Calculated properties

bare monoclinic-phase ZrO₂ (1̄11) substrate, surface Zr atom (bonded to 6 O, and to O of the adsorbate; 0.8 Å below the adsorbate-free surface's top heavy atom) beside adsorbed atomic O, θ = 0.75 nm⁻²; HSE06 ΔSCF on r²SCAN+rVV10 geometries (remark: its lab check passed, but had no case like this; its calibration, in a metal, may not carry over; less sure for a transition metal in a compound); Zr 3d5/2 core-level binding energy (CLBE, from the surface's pre-adsorption vacuum level, aligned to one measured peak): 186.66 eV